HfO2 covered by InRu; r2SCAN (remark: a learned potential made the glass; this method failed a lab check: effective work function on HfO₂); metal gate effective work function 3.95 eV
ZrO2 covered by Al3Ru; r2SCAN (remark: a learned potential made the glass; this method failed a lab check: effective work function on HfO₂); metal gate effective work function 3.63 eV
ZrO2 covered by Re3Ti; r2SCAN (remark: a learned potential made the glass; this method failed a lab check: effective work function on HfO₂); metal gate effective work function 4.03 eV
HfO2 covered by AuW; r2SCAN (remark: a learned potential made the glass; this method failed a lab check: effective work function on HfO₂); metal gate effective work function 4.49 eV
HfSiO4 covered by Au; r2SCAN (remark: a learned potential made the glass; this method failed a lab check: effective work function on HfO₂); metal gate effective work function 5.00 eV
HfO2 covered by W3Ta; r2SCAN (remark: a learned potential made the glass; this method failed a lab check: effective work function on HfO₂); metal gate effective work function 3.81 eV
Al2O3 covered by Sn3Sc; r2SCAN (remark: a learned potential made the glass; this method failed a lab check: effective work function on HfO₂); metal gate effective work function 3.87 eV
HfO2 covered by Nb3Al; r2SCAN (remark: a learned potential made the glass; this method failed a lab check: effective work function on HfO₂); metal gate effective work function 3.70 eV
ZrO2 covered by MnTi; r2SCAN (remark: a learned potential made the glass; this method failed a lab check: effective work function on HfO₂); metal gate effective work function 3.79 eV
ReSb on amorphous SiO2; r2SCAN (remark: a learned potential made the glass); metal gate effective work function 4.43 eV; vacuum work function of the separated metal slab 4.42 eV; unrelaxed W_sep 0.039 J m⁻²
Zn3Ti on amorphous Al2O3; r2SCAN (remark: a learned potential made the glass; this method failed a lab check: effective work function on HfO₂); metal gate effective work function 3.79 eV
Al2O3 covered by BaSn; r2SCAN (remark: a learned potential made the glass; this method failed a lab check: effective work function on HfO₂); metal gate effective work function 3.30 eV
Al2O3 covered by Ba3Au; r2SCAN (remark: a learned potential made the glass; this method failed a lab check: effective work function on HfO₂); metal gate effective work function 3.23 eV
Al2O3 covered by PtTc; r2SCAN (remark: a learned potential made the glass; this method failed a lab check: effective work function on HfO₂); metal gate effective work function 4.95 eV
Al2O3 covered by HfLu; r2SCAN (remark: a learned potential made the glass; this method failed a lab check: effective work function on HfO₂); metal gate effective work function 3.48 eV
Zr3Hf on amorphous ZrO2; r2SCAN (remark: a learned potential made the glass; this method failed a lab check: effective work function on HfO₂); metal gate effective work function 3.71 eV